DFT results

C15b Cu4MgSn, V_{Sn}× defect, relative to the pure elements, supercell of 24 atoms by WC (remark: doubtful: it includes the strain energy of another functional's geometry) => E_form 2.61 eV
AsIn2P (space group P3m1, #156) by GGA-PBEsol => formation energy per atom -0.19 eV/atom